DFT results

## Co₄V₄N [Imm2], uniaxial strain ∥ [010]: -1%
PBEsol results
density of states N(E) averaged over approximately E_F ± 0.2 eV: 1.184 states/eV per atom
spin polarization near the Fermi level: -9.69 %
maximum site-projected spin moment: 0.368 μB
strain energy per atom: 0.359 meV/atom
uniaxial stress (tension positive): -0.886 GPa

## BVS₄ [Cmmm], 15 GPa
PBE results
density of states N(E) averaged over approximately E_F ± 0.2 eV: 0.460 states/eV per atom
maximum site-projected spin moment: 0.000 μB

## AlB2-type zirconium boride [P6/mmm], under biaxial strain of -3.6% in the (0001) plane, other dimensions fixed
PBE results
density of states N(E) averaged over approximately E_F ± 0.2 eV: 0.093 states/eV per atom
strain energy per atom: 57.02 meV/atom
mean in-plane stress (negative in compression): -26.07 GPa

## CrBC [R-3m]
PBE results
density of states N(E) averaged over approximately E_F ± 0.2 eV: 0.681 states/eV per atom